DFT results

At the MACE-MPA-0 (machine-learned potential) level, TiNb3 in Fm-3m, cubic shows a modulus of rigidity (Hill average) of 6.60 GPa, a Young's modulus (Voigt–Reuss–Hill average) of 19.46 GPa, a highest Γ-point phonon frequency of the simulation cell of 210.2 cm-1 and a mixing enthalpy (reference states: Nb and Ti, both in space group Im-3m) of -3.296 meV atom⁻¹. Experimentally, Ti0.25Nb0.75 (alloy, Im-3m) has a Young's modulus of 104 GPa (298 K, dynamic impact). At the DFT (PBEsol) level, CdTe shows a modulus of rigidity (Hill average) of 13.89 GPa, a Young's modulus (Voigt–Reuss–Hill average) of 37.46 GPa, an elastic constant C11 of 52.24 GPa, an elastic constant C12 of 35.55 GPa, an elastic constant C44 of 19.55 GPa and an isotropic Poisson ratio (VRH) of 0.348. In the lab, it shows a shear modulus of 14.2 GPa, a Young's modulus of 37 GPa (zincblende), a C11 of 53.5 GPa (300 K), a C12 of 36.1 GPa, a C44 of 20.4 GPa (cubic) and a Poisson's ratio of 0.41 (zincblende). At the PET-OMat-S (machine-learned potential) level, Sr4H4BrCl3 in I4mm, tetragonal shows a modulus of rigidity (Hill average) of 22.16 GPa, a Young's modulus (Voigt–Reuss–Hill average) of 55.14 GPa, a highest Γ-point phonon frequency of the simulation cell of 946.3 cm-1, a formation energy referenced to the P4/nmm phases of SrHBr and SrHCl of 5.177 meV atom⁻¹, an isotropic Poisson ratio (VRH) of 0.244 and a polycrystalline longitudinal sound velocity of 4.247 km s⁻¹. According to PET-OMAD-S (machine-learned potential), In4GaAlN6 in Cm has a modulus of rigidity (Hill average) of 67.72 GPa, a Young's modulus (Voigt–Reuss–Hill average) of 176.5 GPa, a highest Γ-point phonon frequency of the simulation cell of 655.4 cm-1, a formation energy referenced to the P31m phases of Ga5AlN6 and In5AlN6 of -2.368 meV atom⁻¹, an isotropic Poisson ratio (VRH) of 0.303 and a Vickers hardness predicted by an empirical model of 10.22 GPa. According to MACE-MPA-0 (machine-learned potential), Ta8C5 in R-3m, rhombohedral has a modulus of rigidity (Hill average) of 105.0 GPa, a Young's modulus (Voigt–Reuss–Hill average) of 279.4 GPa, an elastic constant C11 of 472.0 GPa, an elastic constant C12 of 188.5 GPa, an elastic constant C13 of 185.0 GPa and an elastic constant C33 of 417.5 GPa. According to MACE-MPA-0 (machine-learned potential), Sn3Si4 in R3m has a modulus of rigidity (Hill average) of 26.21 GPa, a Young's modulus (Voigt–Reuss–Hill average) of 69.84 GPa, an elastic constant C11 of 104.1 GPa, an elastic constant C12 of 51.56 GPa, an elastic constant C13 of 48.43 GPa and an elastic constant C33 of 119.8 GPa. At the MACE-MPA-0 (machine-learned potential) level, zircon ThGeO4 shows a modulus of rigidity (Hill average) of 54.55 GPa, a Young's modulus (Voigt–Reuss–Hill average) of 145.8 GPa, an elastic constant C11 of 244.1 GPa, an elastic constant C12 of 58.34 GPa, an elastic constant C13 of 109.7 GPa and an elastic constant C33 of 331.6 GPa. According to PET-OMat-S (machine-learned potential), NiPtCd2Al8 in P2/m, monoclinic has a modulus of rigidity (Hill average) of 28.38 GPa, a Young's modulus (Voigt–Reuss–Hill average) of 76.11 GPa, a highest Γ-point phonon frequency of the simulation cell of 322.1 cm-1, a formation energy referenced to the R-3m phases of PtCdAl4 and NiCdAl4 of 4.330 meV atom⁻¹, an isotropic Poisson ratio (VRH) of 0.341 and a polycrystalline longitudinal sound velocity of 4.775 km s⁻¹. At the MACE-MPA-0 (machine-learned potential) level, Ta2W2C3N in Fmm2 shows a modulus of rigidity (Hill average) of 143.2 GPa, a Young's modulus (Voigt–Reuss–Hill average) of 379.4 GPa, a highest Γ-point phonon frequency of the simulation cell of 554.2 cm-1 and a formation energy referenced to the Pmm2 phases of TaWN2 and TaWC2 of 2.995 meV atom⁻¹. According to PET-OMat-S (machine-learned potential), In3Ga2P3As2 in R3m, rhombohedral has a modulus of rigidity (Hill average) of 32.60 GPa, a Young's modulus (Voigt–Reuss–Hill average) of 82.44 GPa, an elastic constant C11 of 105.7 GPa, an elastic constant C12 of 36.61 GPa, an elastic constant C13 of 29.75 GPa and an elastic constant C33 of 121.6 GPa. According to PET-OMat-S (machine-learned potential), CdPb2Hg3S3Se3 in P31m, trigonal has a modulus of rigidity (Hill average) of 5.84 GPa, a Young's modulus (Voigt–Reuss–Hill average) of 16.69 GPa and a highest Γ-point phonon frequency of the simulation cell of 257.7 cm-1. According to SevenNet-0 (machine-learned potential), In4GaPAs4 in Imm2 has a modulus of rigidity (Hill average) of 20.30 GPa, a Young's modulus (Voigt–Reuss–Hill average) of 53.22 GPa, an isotropic Poisson ratio (VRH) of 0.310, a Vickers hardness predicted by an empirical model of 3.066 GPa, a polycrystalline longitudinal sound velocity of 3.782 km s⁻¹ and a polycrystalline shear wave velocity of 1.983 km s⁻¹. According to MACE-MPA-0 (machine-learned potential), NbSi6C7 in R3m, rhombohedral has a modulus of rigidity (Hill average) of 127.5 GPa, a Young's modulus (Voigt–Reuss–Hill average) of 316.7 GPa, an elastic constant C11 of 402.8 GPa, an elastic constant C12 of 112.6 GPa, an elastic constant C13 of 92.85 GPa and an elastic constant C33 of 436.6 GPa. At the PET-OMAD-S (machine-learned potential) level, ordered Ta0.5Nb0.5N in Pc, monoclinic shows a modulus of rigidity (Hill average) of 194.0 GPa, a Young's modulus (Voigt–Reuss–Hill average) of 480.5 GPa, a highest Γ-point phonon frequency of the simulation cell of 550.5 cm-1, a formation energy referenced to the I41md phases of NbN and TaN of -5.419 meV atom⁻¹, an isotropic Poisson ratio (VRH) of 0.238 and a polycrystalline longitudinal sound velocity of 6.934 km s⁻¹. According to PET-OMAD-S+D3(BJ) (machine-learned potential), Ca3Ag3SbPAs in P-6, hexagonal has a modulus of rigidity (Hill average) of 43.60 GPa, a Young's modulus (Voigt–Reuss–Hill average) of 109.4 GPa, a highest Γ-point phonon frequency of the simulation cell of 263.7 cm-1 and a formation energy referenced to the P31m phases of Ca3Ag3P2As and Ca3Ag3Sb2As of 9.274 meV atom⁻¹. At the PET-OMat-S (machine-learned potential) level, ordered Hf0.25Zr0.75N in Imm2, orthorhombic shows a modulus of rigidity (Hill average) of 141.2 GPa, a Young's modulus (Voigt–Reuss–Hill average) of 353.1 GPa and an isotropic Poisson ratio (VRH) of 0.250. At the GFN1-xTB (tight binding) level, ScTi3N4 in Cmmm, orthorhombic shows a modulus of rigidity (Hill average) of 91.27 GPa and a Young's modulus (Voigt–Reuss–Hill average) of 233.3 GPa. At the MACE-MPA-0+D3(BJ) (machine-learned potential) level, Zn3Tl3Al2GaO12 in Cm, monoclinic shows a modulus of rigidity (Hill average) of 46.09 GPa, a Young's modulus (Voigt–Reuss–Hill average) of 125.4 GPa, a highest Γ-point phonon frequency of the simulation cell of 610.8 cm-1 and a formation energy referenced to the R3m phases of ZnTlGaO4 and ZnTlAlO4 of -2.538 meV atom⁻¹. According to PBE+D3(BJ), Tl3AlGa2Se5Te in Cm, monoclinic has a modulus of rigidity (Hill average) of 15.04 GPa, a Young's modulus (Voigt–Reuss–Hill average) of 37.94 GPa, a highest Γ-point phonon frequency of the simulation cell of 375.7 cm-1, a formation energy referenced to the Cm phases of Tl3Ga3Se5Te and Tl3Al3Se5Te of -3.332 meV atom⁻¹ and an isotropic Poisson ratio (VRH) of 0.262. According to PET-OMAD-S (machine-learned potential), HfZr2N3 in P-3m1, trigonal has a modulus of rigidity (Hill average) of 141.2 GPa, a Young's modulus (Voigt–Reuss–Hill average) of 356.6 GPa, an elastic constant C11 of 427.1 GPa, an elastic constant C12 of 140.4 GPa, an elastic constant C13 of 185.2 GPa and an elastic constant C33 of 380.4 GPa. At the SevenNet-0 (machine-learned potential) level, half-Heusler MnNiAs shows a modulus of rigidity (Hill average) of 27.85 GPa, a Young's modulus (Voigt–Reuss–Hill average) of 75.64 GPa, an elastic constant C11 of 119.7 GPa, an elastic constant C12 of 73.24 GPa, an elastic constant C44 of 31.42 GPa and an isotropic Poisson ratio (VRH) of 0.358. According to PW91, ilmenite-type LiNbO3 in R-3 has a modulus of rigidity (Hill average) of 39.66 GPa, a Young's modulus (Voigt–Reuss–Hill average) of 102.6 GPa, an elastic constant C11 of 208.6 GPa, an elastic constant C12 of 94.20 GPa, an elastic constant C13 of 18.32 GPa and an elastic constant C33 of 121.0 GPa. Experiment gives LiNbO3 (R3c) a shear modulus of 68 GPa and a Young's modulus of 170 GPa. At the PBE+D3(BJ) level, Te7Se5 in P1, triclinic (remark: doubtful) shows a modulus of rigidity (Hill average) of 20.12 GPa, a Young's modulus (Voigt–Reuss–Hill average) of 50.30 GPa, an isotropic Poisson ratio (VRH) of 0.250, a polycrystalline longitudinal sound velocity of 3.125 km s⁻¹, a polycrystalline shear wave velocity of 1.804 km s⁻¹ and a θD from elastic constants of 194.5 K. At the MACE-MPA-0 (machine-learned potential) level, KYSO in P2/m, monoclinic shows a modulus of rigidity (Hill average) of 35.39 GPa, a Young's modulus (Voigt–Reuss–Hill average) of 86.18 GPa, a highest Γ-point phonon frequency of the simulation cell of 435.5 cm-1, an isotropic Poisson ratio (VRH) of 0.218, a polycrystalline longitudinal sound velocity of 5.490 km s⁻¹ and a polycrystalline shear wave velocity of 3.298 km s⁻¹.